Computed values

palladium gold iodide (PdAu₃I₈) [C2/m] | r²SCAN+rVV10 | Drude plasma energy ħΩ_p: 2.73 eV | rms Fermi velocity ⟨v_F²⟩^(1/2): 4.51 ×10⁵ m/s | figure of merit ρ$_{0λ}$: 31.3 ×10⁻¹⁶ Ω m² | minimum plasma frequency: 0.20 eV | maximum plasma frequency: 3.54 eV | product of resistivity and electron mean free path along the most favourable axis: 19.0 ×10⁻¹⁶ Ω m²
PdNa$_3$O$_4$ [P2/c] | r2SCAN | Drude plasma energy ħΩ_p: 1.02 eV | rms Fermi velocity ⟨v_F²⟩^(1/2): 0.93 ×10⁵ m/s | figure of merit ρ$_{0λ}$: 46.8 ×10⁻¹⁶ Ω m² | minimum plasma frequency: 0.86 eV | maximum plasma frequency: 1.13 eV | product of resistivity and electron mean free path along the most favourable axis: 39.7 ×10⁻¹⁶ Ω m²
AlZnCa [Pnma] | r2SCAN | Drude plasma energy ħΩ_p: 3.84 eV | rms Fermi velocity ⟨v_F²⟩^(1/2): 5.12 ×10⁵ m/s | figure of merit ρ$_{0λ}$: 18.6 ×10⁻¹⁶ Ω m² | minimum plasma frequency: 3.07 eV | maximum plasma frequency: 4.80 eV | product of resistivity and electron mean free path along the most favourable axis: 12.4 ×10⁻¹⁶ Ω m²
Nb2Cr3Al [R-3m] | r2SCAN | Drude plasma energy ħΩ_p: 4.16 eV | rms Fermi velocity ⟨v_F²⟩^(1/2): 4.14 ×10⁵ m/s | figure of merit ρ$_{0λ}$: 12.2 ×10⁻¹⁶ Ω m² | minimum plasma frequency: 3.76 eV | maximum plasma frequency: 4.35 eV | product of resistivity and electron mean free path along the most favourable axis: 11.1 ×10⁻¹⁶ Ω m²
BiPd$_3$Ba [Imma] | r²SCAN+rVV10 | Drude plasma energy ħΩ_p: 2.97 eV | rms Fermi velocity ⟨v_F²⟩^(1/2): 4.00 ×10⁵ m/s | figure of merit ρ$_{0λ}$: 24.9 ×10⁻¹⁶ Ω m² | minimum plasma frequency: 2.70 eV | maximum plasma frequency: 3.14 eV | product of resistivity and electron mean free path along the most favourable axis: 23.8 ×10⁻¹⁶ Ω m²
GaMn$_3$Nb$_2$ [C2] | r2SCAN | Drude plasma energy ħΩ_p: 1.85 eV | rms Fermi velocity ⟨v_F²⟩^(1/2): 1.60 ×10⁵ m/s | figure of merit ρ$_{0λ}$: 24.2 ×10⁻¹⁶ Ω m² | minimum plasma frequency: 1.65 eV | maximum plasma frequency: 1.96 eV | product of resistivity and electron mean free path along the most favourable axis: 22.1 ×10⁻¹⁶ Ω m²
Ga$_2$Zn$_2$Ce [I4/mmm] | r2SCAN | Drude plasma energy ħΩ_p: 4.50 eV | rms Fermi velocity ⟨v_F²⟩^(1/2): 6.08 ×10⁵ m/s | figure of merit ρ$_{0λ}$: 15.6 ×10⁻¹⁶ Ω m² | minimum plasma frequency: 4.00 eV | maximum plasma frequency: 4.74 eV | product of resistivity and electron mean free path along the most favourable axis: 14.8 ×10⁻¹⁶ Ω m²
Fe2Se [Cmcm] | r²SCAN+rVV10 | Drude plasma energy ħΩ_p: 3.18 eV | rms Fermi velocity ⟨v_F²⟩^(1/2): 3.72 ×10⁵ m/s | figure of merit ρ$_{0λ}$: 19.8 ×10⁻¹⁶ Ω m² | minimum plasma frequency: 0.43 eV | maximum plasma frequency: 3.94 eV | product of resistivity and electron mean free path along the most favourable axis: 12.4 ×10⁻¹⁶ Ω m²
Tm₅NiPb₃ intermetallic [P6₃/mcm] | r2SCAN | Drude plasma energy ħΩ_p: 2.47 eV | rms Fermi velocity ⟨v_F²⟩^(1/2): 2.79 ×10⁵ m/s | figure of merit ρ$_{0λ}$: 25.2 ×10⁻¹⁶ Ω m² | minimum plasma frequency: 1.96 eV | maximum plasma frequency: 3.25 eV | product of resistivity and electron mean free path along the most favourable axis: 16.6 ×10⁻¹⁶ Ω m²
La5InSn2 [I4/mcm] | r2SCAN | Drude plasma energy ħΩ_p: 1.79 eV | rms Fermi velocity ⟨v_F²⟩^(1/2): 2.62 ×10⁵ m/s | figure of merit ρ$_{0λ}$: 45.8 ×10⁻¹⁶ Ω m² | minimum plasma frequency: 1.43 eV | maximum plasma frequency: 2.35 eV | product of resistivity and electron mean free path along the most favourable axis: 29.5 ×10⁻¹⁶ Ω m²
TmCoC2 [Amm2] | r2SCAN | Drude plasma energy ħΩ_p: 2.35 eV | rms Fermi velocity ⟨v_F²⟩^(1/2): 2.58 ×10⁵ m/s | figure of merit ρ$_{0λ}$: 24.7 ×10⁻¹⁶ Ω m² | minimum plasma frequency: 2.07 eV | maximum plasma frequency: 2.73 eV | product of resistivity and electron mean free path along the most favourable axis: 17.5 ×10⁻¹⁶ Ω m²
V$_5$Ge$_2$B [I4/mcm] | r2SCAN | Drude plasma energy ħΩ_p: 2.58 eV | rms Fermi velocity ⟨v_F²⟩^(1/2): 2.41 ×10⁵ m/s | figure of merit ρ$_{0λ}$: 19.3 ×10⁻¹⁶ Ω m² | minimum plasma frequency: 2.55 eV | maximum plasma frequency: 2.63 eV | product of resistivity and electron mean free path along the most favourable axis: 19.3 ×10⁻¹⁶ Ω m²
RuSc$_2$C$_2$ [P4/mbm] | r2SCAN | Drude plasma energy ħΩ_p: 3.92 eV | rms Fermi velocity ⟨v_F²⟩^(1/2): 5.71 ×10⁵ m/s | figure of merit ρ$_{0λ}$: 19.0 ×10⁻¹⁶ Ω m² | minimum plasma frequency: 2.56 eV | maximum plasma frequency: 5.74 eV | product of resistivity and electron mean free path along the most favourable axis: 9.57 ×10⁻¹⁶ Ω m²
Re$_2$PbO$_6$ [R$\bar{3}$m] | r2SCAN | Drude plasma energy ħΩ_p: 2.91 eV | rms Fermi velocity ⟨v_F²⟩^(1/2): 4.37 ×10⁵ m/s | figure of merit ρ$_{0λ}$: 29.0 ×10⁻¹⁶ Ω m² | minimum plasma frequency: 0.90 eV | maximum plasma frequency: 4.88 eV | product of resistivity and electron mean free path along the most favourable axis: 11.2 ×10⁻¹⁶ Ω m²
InTaTiC [P$\bar{3}$m1] | r2SCAN | Drude plasma energy ħΩ_p: 2.87 eV | rms Fermi velocity ⟨v_F²⟩^(1/2): 4.04 ×10⁵ m/s | figure of merit ρ$_{0λ}$: 25.5 ×10⁻¹⁶ Ω m² | minimum plasma frequency: 1.29 eV | maximum plasma frequency: 3.39 eV | product of resistivity and electron mean free path along the most favourable axis: 18.2 ×10⁻¹⁶ Ω m²
GaZn$_3$Ba$_3$ [C2/m] | r2SCAN | Drude plasma energy ħΩ_p: 2.29 eV | rms Fermi velocity ⟨v_F²⟩^(1/2): 3.20 ×10⁵ m/s | figure of merit ρ$_{0λ}$: 32.4 ×10⁻¹⁶ Ω m² | minimum plasma frequency: 1.53 eV | maximum plasma frequency: 2.92 eV | product of resistivity and electron mean free path along the most favourable axis: 19.4 ×10⁻¹⁶ Ω m²
Sr2AuZn4Sn3 [P-4m2] | r2SCAN | Drude plasma energy ħΩ_p: 4.28 eV | rms Fermi velocity ⟨v_F²⟩^(1/2): 7.84 ×10⁵ m/s | figure of merit ρ$_{0λ}$: 22.1 ×10⁻¹⁶ Ω m² | minimum plasma frequency: 2.80 eV | maximum plasma frequency: 4.85 eV | product of resistivity and electron mean free path along the most favourable axis: 17.2 ×10⁻¹⁶ Ω m²
InRh$_4$Ca [F$\bar{4}$3m] | r2SCAN | Drude plasma energy ħΩ_p: 4.40 eV | rms Fermi velocity ⟨v_F²⟩^(1/2): 4.36 ×10⁵ m/s | figure of merit ρ$_{0λ}$: 11.5 ×10⁻¹⁶ Ω m²
Zn$_3$Co$_8$Zr [P3m1] | r2SCAN | Drude plasma energy ħΩ_p: 3.80 eV | rms Fermi velocity ⟨v_F²⟩^(1/2): 2.92 ×10⁵ m/s | figure of merit ρ$_{0λ}$: 12.1 ×10⁻¹⁶ Ω m² | minimum plasma frequency: 3.78 eV | maximum plasma frequency: 3.86 eV | product of resistivity and electron mean free path along the most favourable axis: 11.3 ×10⁻¹⁶ Ω m²
AgBa$_2$Sb [Amm2] | r²SCAN+rVV10 | Drude plasma energy ħΩ_p: 0.74 eV | rms Fermi velocity ⟨v_F²⟩^(1/2): 3.54 ×10⁵ m/s | figure of merit ρ$_{0λ}$: 338 ×10⁻¹⁶ Ω m² | minimum plasma frequency: 0.52 eV | maximum plasma frequency: 1.04 eV | product of resistivity and electron mean free path along the most favourable axis: 187 ×10⁻¹⁶ Ω m²
YScGa [Pnma] | r2SCAN | Drude plasma energy ħΩ_p: 2.06 eV | rms Fermi velocity ⟨v_F²⟩^(1/2): 2.67 ×10⁵ m/s | figure of merit ρ$_{0λ}$: 33.0 ×10⁻¹⁶ Ω m² | minimum plasma frequency: 1.61 eV | maximum plasma frequency: 2.67 eV | product of resistivity and electron mean free path along the most favourable axis: 20.6 ×10⁻¹⁶ Ω m²
Ra$_5$GeBr$_5$ [C2/m] | r²SCAN+rVV10 | Drude plasma energy ħΩ_p: 1.97 eV | rms Fermi velocity ⟨v_F²⟩^(1/2): 4.30 ×10⁵ m/s | figure of merit ρ$_{0λ}$: 56.2 ×10⁻¹⁶ Ω m² | minimum plasma frequency: 1.60 eV | maximum plasma frequency: 2.24 eV | product of resistivity and electron mean free path along the most favourable axis: 44.7 ×10⁻¹⁶ Ω m²
In$_2$Pt$_8$As [P4/mmm] | r2SCAN | Drude plasma energy ħΩ_p: 3.13 eV | rms Fermi velocity ⟨v_F²⟩^(1/2): 3.45 ×10⁵ m/s | figure of merit ρ$_{0λ}$: 21.5 ×10⁻¹⁶ Ω m² | minimum plasma frequency: 2.77 eV | maximum plasma frequency: 3.30 eV | product of resistivity and electron mean free path along the most favourable axis: 20.4 ×10⁻¹⁶ Ω m²
MgCa$_8$Sr$_2$ [P4/mmm] | r2SCAN | Drude plasma energy ħΩ_p: 2.99 eV | rms Fermi velocity ⟨v_F²⟩^(1/2): 3.57 ×10⁵ m/s | figure of merit ρ$_{0λ}$: 21.5 ×10⁻¹⁶ Ω m² | minimum plasma frequency: 2.76 eV | maximum plasma frequency: 3.10 eV | product of resistivity and electron mean free path along the most favourable axis: 20.2 ×10⁻¹⁶ Ω m²